DFT results

Crystal & Space group & experiment & Functional & Heat of formation [eV per atom] \\
\hline
ScF3 & Pm-3m & formation enthalpy = -1629.2 kJ/mol, or -4.2214 eV/atom (298 K) & rev-vdW-DF2 & -4.07 \\
rock-salt silver(I) fluoride & - & formation enthalpy = -204.6 kJ/mol (298 K) & revPBE+D3 & -0.79 \\